Calculated properties

transition-state theory on RPBE with r²SCAN+rVV10's prefactor run on a single Mg adatom at an A step (with a square microfacet) of Al(111) (remark: the same calculation in r2SCAN+rVV10 missed its lab check on barriers; the prefactor is assumed, and may be tenfold off; only a scale, as the barrier is under 3 kT) finished: rate per path of descending the step by exchange (250 °C) = 1.7e+11 s⁻¹, rate per path of descending the step by exchange (400 °C) = 2.8e+11 s⁻¹
transition-state theory on r²SCAN+rVV10 run on isolated Ni adatom on Ag(111) at an A step (square microfacet) (remark: this method missed its lab check on barriers; functionals disagree on its spin; the prefactor is assumed, and may be tenfold off) finished: rate per path of descending the step by exchange (25 °C) = 7e+08 s⁻¹, rate per path of descending the step by exchange (100 °C) = 3.5e+09 s⁻¹, rate per path of descending the step by exchange (250 °C) = 2.2e+10 s⁻¹, rate per path of descending the step by exchange (400 °C) = 6e+10 s⁻¹